Sr2GaSbP [P2_1/m] by r2SCAN+rVV10 => elastic constant (C46) 2.5 GPa
Hf2TiNiRh2Al3 [Amm2] by r2SCAN meta-GGA => elastic constant (C44) 73.1 GPa, elastic constant (C55) 96.1 GPa, elastic constant (C66) 101 GPa
CaV4O4(PO4)4 [P-1] by r2SCAN+U => elastic constant (C11) 202 GPa, elastic constant (C12) 63.4 GPa, elastic constant (C13) 72.0 GPa, elastic constant (C22) 217 GPa, elastic constant (C23) 75.9 GPa, elastic constant (C33) 193 GPa
TaNbC [C2/m] by r2SCAN meta-GGA => elastic constant (C44) 178 GPa, elastic constant (C55) 172 GPa, elastic constant (C66) 84.4 GPa, elastic constant (C15) 11.6 GPa, elastic constant (C25) 13.9 GPa, elastic constant (C35) -21.2 GPa